## amorphous InGaZnO4 with a low mass density of 5.24 g cm⁻³, In atom (with a share of the trapped electrons; neighbours O at 2.10, 2.20 and 2.29 Å; nearest metal In at 2.74 Å; 4.5 Å from the defect) at interstitial H (charge -1; as a hydroxyl; nearest metals Zn at 2.6 Å, In at 2.7 Å, In at 2.7 Å, Ga at 3.0 Å and Ga at 3.3 Å)
LAK ΔSCF on r2SCAN geometries results
remark: not checked against measurements; a learned potential made the glass; metals trap two of the electrons, and in HSE06 such forms are almost never as stable as charge +1; includes a lasting rearrangement of the glass; without the cell's charged background, about 0.2 eV higher per unit of positive charge
In 3d XPS binding energy shift vs. the mean over In atoms in the defect-free film: -0.52 eV